DFT results

Task: estimate the LDA result for MoGeSi in Cmcm (+2% biaxial strain in the (010) plane, other dimensions held) (remark: doubtful).
Answer: density of states within about 0.2 eV of the Fermi level 0.156 states/eV per atom

Q: What does GGA-PBE give for orthorhombic nickel germanide (+1.6% [100] uniaxial strain)?
A: The density of states within about 0.2 eV of the Fermi level is 0.325 states/eV per atom, the energy relative to the unstrained cell is 1.489 meV/atom and the uniaxial stress, positive in tension is 2.039 GPa.

Q: What does LDA (VWN)+SOC give for gray tin (tin) (+1.6% [001] uniaxial strain)?
A: The density of states within about 0.2 eV of the Fermi level is 0.108 states/eV per atom.

Q: What does GGA-PBE give for V2O5 (vanadium pentoxide) in I4/mmm?
A: The density of states within about 0.2 eV of the Fermi level is 0.308 states/eV per atom.

Q: What does PBE+D3(BJ) give for In2Ga2PBi3 in Pmm2?
A: The density of states within about 0.2 eV of the Fermi level is 0.093 states/eV per atom.

Q: What does LDA give for CoRu in Pm (+1.5% (001) biaxial strain, out-of-plane dimension fixed)?
A: The density of states within about 0.2 eV of the Fermi level is 1.440 states/eV per atom, the spin polarisation near the Fermi level is -6.67 % and the largest spin moment on one atom is 1.292 μB.

Task: estimate the optB86b-vdW result for HfZrN in Cmmm (-1% uniaxial strain along [010]).
Answer: density of states within about 0.2 eV of the Fermi level 0.464 states/eV per atom

Task: estimate the GGA-PBE result for MoHfN2 in P-6m2 ((0001) in-plane biaxial strain of +1%).
Answer: density of states within about 0.2 eV of the Fermi level 0.651 states/eV per atom, energy relative to the unstrained cell 3.036 meV/atom and mean in-plane stress, positive in tension 4.737 GPa

Q: What does GGA-PBE give for CuCsI3 in P63/mmc?
A: The density of states within about 0.2 eV of the Fermi level is 0.912 states/eV per atom.

Task: estimate the SCAN result for W2Mo in P-3m1.
Answer: density of states within about 0.2 eV of the Fermi level 0.447 states/eV per atom and mean Fermi velocity 8.538 10⁵ m/s

Q: What does GGA-PBE give for BePbAs2 in R3m?
A: The density of states within about 0.2 eV of the Fermi level is 0.120 states/eV per atom.

Task: estimate the LDA result for WZr in Cmmm (same cell size and shape as ZrTa).
Answer: density of states within about 0.2 eV of the Fermi level 1.319 states/eV per atom and mean Fermi velocity 4.827 10⁵ m/s

Task: estimate the GGA-PBEsol result for HgMgSeTe in P4/mmm.
Answer: density of states within about 0.2 eV of the Fermi level 0.269 states/eV per atom and mean Fermi velocity 7.530 10⁵ m/s

Q: What does r²SCAN give for NiPdGeSi in Pm (+0.8% [100] uniaxial strain)?
A: The density of states within about 0.2 eV of the Fermi level is 0.292 states/eV per atom.

Q: What does GGA-PBE give for Nb (niobium)?
A: The density of states within about 0.2 eV of the Fermi level is 1.537 states/eV per atom and the mean Fermi velocity is 5.529 10⁵ m/s.

Task: estimate the PBEsol+D3(BJ) result for HgCl (mercurous chloride) in Pm-3m.
Answer: density of states within about 0.2 eV of the Fermi level 0.746 states/eV per atom, mean Fermi velocity 4.534 10⁵ m/s and energy relative to the I4/mmm structure 393.2 meV/atom

Q: What does GGA-PBE give for NbSrO3 in Pm-3m (same cell size and shape as SrFeO3) (remark: doubtful)?
A: The density of states within about 0.2 eV of the Fermi level is 0.200 states/eV per atom.

Q: What does r²SCAN give for Li2PdCd in Fm-3m?
A: The density of states within about 0.2 eV of the Fermi level is 0.312 states/eV per atom and the mean Fermi velocity is 9.385 10⁵ m/s.

Task: estimate the GGA-PBEsol result for SnIn2CdSb4 in Cm ((001) in-plane biaxial strain of +0.75%) (remark: doubtful).
Answer: density of states within about 0.2 eV of the Fermi level 0.052 states/eV per atom

Q: What does GGA-PBE give for Mn6SnGeC2 in P4/mmm?
A: The density of states within about 0.2 eV of the Fermi level is 0.759 states/eV per atom, the spin polarisation near the Fermi level is -38.62 % and the largest spin moment on one atom is 1.272 μB.

Q: What does r²SCAN give for ZrTi2SrO6 in P4/mmm (12 GPa)?
A: The density of states within about 0.2 eV of the Fermi level is 0.460 states/eV per atom.

Task: estimate the GGA-PBEsol result for TaTiSi2 in P-6m2 (+1.2% [001] uniaxial strain).
Answer: density of states within about 0.2 eV of the Fermi level 0.432 states/eV per atom and mean Fermi velocity 6.388 10⁵ m/s

Task: estimate the r²SCAN result for InCr3N in Pm-3m.
Answer: density of states within about 0.2 eV of the Fermi level 0.985 states/eV per atom

Task: estimate the GGA-PBEsol result for NiCoFe in Imm2.
Answer: density of states within about 0.2 eV of the Fermi level 1.140 states/eV per atom, mean Fermi velocity 2.472 10⁵ m/s, spin polarisation near the Fermi level -67.42 % and largest spin moment on one atom 2.495 μB